With LAK + Boltzmann transport with a constant mean free path, we obtain for Sc4Rh7Ge6 [Im-3m] (r2SCAN structure) (remark: the same calculation in r2SCAN missed its lab check) an ordinary Hall effect (OHE) coefficient at 295 K (weak field, negative for electrons) of 4.86 ×10⁻¹⁰ m³/C.